Computed values

Q: What does PET-OMAD-S (machine-learned potential) give for SbTe2Se3 [Pm, monoclinic] (remark: doubtful: the cell and its end members may not have kept one structure)?
A: The energy of mixing from SbTe5 and SbSe5 in the P2/m structure is -36.99 meV/atom.